Calculated properties

## amorphous In-Ga-O with In:Ga = 1:2, O atom (of a hydroxyl; neighbours Ga at 1.87 Å (which has 4 O), In at 2.17 Å (6 O); H at 1.016 Å; 1.02 Å from the defect) at interstitial H (charge +1; as a hydroxyl; nearest metals Ga at 2.3 Å, In at 2.5 Å, Ga at 2.7 Å, Ga at 2.8 Å and In at 3.1 Å)
HSE06 on r²SCAN geometries results
remark: such values missed their lab check; a learned potential made the glass
oxygen-17 quadrupolar coupling C_Q: 4.26 MHz
quadrupolar asymmetry: 0.66

## Mo((CH3)3CN)2(N(CH3)2)2 adsorbed on Mo(110) precovered with 3.4 N(CH3)2 per nm², 1.75 nm² cell
r²SCAN+rVV10//rev-vdW-DF2 results
remark: the same calculation in rev-vdW-DF2 missed its lab check on clean surfaces
E_ads (negative if bound): -0.69 eV